Compound  Method  Result
SiHI3 adsorbed on C49 TiSi2(021) with Si termination (a < c < b setting)  rev-vdW-DF2  change in zero-point energy upon adsorption 0 eV; adsorbate net charge from Bader charge analysis -0.13 e; adsorption-induced work function shift Δφ for a surface area of 1.36 nm² per adsorbate -0.35 eV; largest harmonic frequency of the adsorbed species 2116 1/cm
CH2NH adsorbed on Al-terminated RuAl(100)  rev-vdW-DF2  change in zero-point energy upon adsorption 0.04 eV; adsorbate net charge from Bader charge analysis -1.60 e; adsorption-induced work function shift Δφ for a surface area of 1.07 nm² per adsorbate 0.06 eV; largest harmonic frequency of the adsorbed species 3295 1/cm